Calculated properties

With ωB97M-V/SMD//B3LYP-D4, we obtain for the aqueous-phase hydrolysis of the Si-N linkage by H₃O⁺ in the SiF₃-NHSi(CH₃)₃ cluster representing SiCN (3 further explicit waters, etchant at 1 mol/L, associative path) (remark: this method missed its lab check; probably too high, as the hydronium must stay beside the bond) an electronic energy of the third intermediate relative to the separated reactants (adduct) of -85.7 kJ/mol, an electronic energy of the fourth transition state relative to the separated reactants (Si-N breaks and H transfer) of -32.1 kJ/mol and an electronic energy of the product complex relative to the separated reactants of -119.0 kJ/mol.
With ωB97M-V/SMD//B3LYP-D4, we obtain for the SiF₃-N(SiH₃)₂ + H₃PO₄ reaction in water (Si–N bond breaking, silicon nitride cluster model) (2 further explicit waters, etchant at 1 mol/L, associative path) (remark: this method missed its lab check) an electronic energy of the third intermediate relative to the separated reactants (adduct) of -52.4 kJ/mol, an electronic energy of the fourth transition state relative to the separated reactants (Si-O forms) of -34.8 kJ/mol, an electronic energy of the fourth intermediate relative to the separated reactants (adduct) of -64.5 kJ/mol, an electronic energy of the fifth transition state relative to the separated reactants (H transfer) of -64.0 kJ/mol, an electronic energy of the fifth intermediate relative to the separated reactants (adduct) of -84.6 kJ/mol and an electronic energy of the sixth transition state relative to the separated reactants (Si-N breaks and H transfer) of -49.3 kJ/mol.
Calculations on SiCN etching by aqueous HF₂⁻ plus NH₄⁺ (cluster Si(CH₃)(NH₂)₂-NHSiH₃, Si-N bond broken) (3 further explicit waters, etchant at 1 mol/L, its parts already together, associative path) with ωB97M-V/SMD//B3LYP-D4 (remark: this method missed its lab check) yield an electronic energy of the third intermediate relative to the separated reactants (adduct) of -114.7 kJ/mol, an electronic energy of the fourth transition state relative to the separated reactants (H transfer) of -88.1 kJ/mol, an electronic energy of the fourth intermediate relative to the separated reactants (adduct) of -97.3 kJ/mol, an electronic energy of the fifth transition state relative to the separated reactants (H transfer) of -70.6 kJ/mol, an electronic energy of the fifth intermediate relative to the separated reactants (adduct) of -83.1 kJ/mol and an electronic energy of the sixth transition state relative to the separated reactants (Si-N breaks) of -76.0 kJ/mol.
Calculations on Si-O hydrolysis of SiF₃-OTi(OH)₃ (Ti silicate cluster) aided by H₃PO₄(aq) (3 further explicit waters, etchant at 1 mol/L, associative path) with ωB97M-V/SMD//B3LYP-D4 (remark: this method missed its lab check; includes the metal's uptake of water; the metal may hold too few waters; forms with a further bridge, which can be much lower, were left out) yield an electronic energy of the third intermediate relative to the separated reactants (adduct) of -87.6 kJ/mol, an electronic energy of the fourth transition state relative to the separated reactants (Si-O breaks and H transfer) of -56.5 kJ/mol and an electronic energy of the product complex relative to the separated reactants of -53.0 kJ/mol.